First-principles data

1. atomic Si adsorbed on Ni/Si-terminated NiSi(010) (axes b < a < c): rev-vdW-DF2 (remark: this method missed its lab check) formation energy relative to SiH₄(g) and H₂(g) -0.50 eV
2. low-density amorphous InGaZnO₄ (5.24 g/cm³), O atom (of a hydroxyl; neighbours In at 2.27 Å (which has 5 O), In at 2.31 Å (6 O), In at 2.31 Å (5 O); H at 0.997 Å; 1.0 Å from the defect) at interstitial H (charge -1; as a hydroxyl; nearest metals In at 2.6 Å, In at 2.6 Å, Ga at 2.7 Å, Ga at 2.8 Å and In at 2.8 Å): HSE06 ΔSCF on r2SCAN geometries (remark: a learned potential made the glass; metals trap two of the electrons, and in HSE06 such forms are almost never as stable as charge +1; without the cell's charged background, about 0.2 eV higher per unit of positive charge) O 1s core-level binding energy shift relative to the O average in the defect-free film 1.15 eV